Q: What does SevenNet-0 (machine-learned potential) give for Zr₂CB in #51?
A: The average volume per atom is 14 A^3/atom.

Q: What does SCAN give for TiNb2N3 in P63/mmc?
A: The average volume per atom is 10 A^3/atom.